Computed values

Within MACE-MPA-0 (machine-learned potential), tetragonal BaO₆PbTa₂ (P4/mmm) is found to have a bulk modulus of 171 GPa.
monoclinic Pb₂STe₃Zn₂ (C2/m) was studied in MACE-MPA-0 (machine-learned potential), where its bulk modulus equals 16 GPa.
Within MACE-MPA-0 (machine-learned potential), monoclinic NbPd₄Ti (C2/m) (on the lattice of TiVPd4) is found to have a bulk modulus of 218 GPa.
Within WC, tetragonal AgAlS₂ (P4₂/m) (remark: doubtful: it relaxed to a cell whose proportions differ from the given one's by over 8%) is found to have a bulk modulus of 18 GPa.
Within r²SCAN, tetragonal NNb₂Zr (P4/nmm) is found to have a bulk modulus of 199 GPa.
Within GGA-PBEsol, monoclinic CsLiNaSb (P2₁/m) is found to have a bulk modulus of 12 GPa.
monoclinic Co₂Ni (C2/m) was studied in EAM (force field), where its bulk modulus equals 179 GPa.
Within r²SCAN, orthorhombic Ca₂MgRh₂ (Immm) is found to have a bulk modulus of 68 GPa.
Within SevenNet-0 (machine-learned potential), Fe2Co3Mn4 (C2/m) is found to have a bulk modulus of 207 GPa.
trigonal S₂Se₂VW (P-3m1) was studied in rVV10, where its bulk modulus equals 52 GPa.
WCo2Pt (P4/mmm) was studied in r²SCAN (remark: doubtful: a missing or small moment may come from starting with too little spin, or none), where its bulk modulus equals 304 GPa.
Within GGA-PBEsol, monoclinic Ba₅Cd (C2/m) is found to have a bulk modulus of 11 GPa.
Within GGA-PBEsol, CaSc2O4 (Fd-3m) is found to have a bulk modulus of 144 GPa.
Rb2SiH5F (I4mm) was studied in r²SCAN, where its bulk modulus equals 20 GPa.
Within PET-OMat-S (machine-learned potential), PdP2 (Pa-3) is found to have a bulk modulus of 140 GPa.
C5H8BrIN2OSe (P-1) was studied in rVV10, where its bulk modulus equals 15 GPa.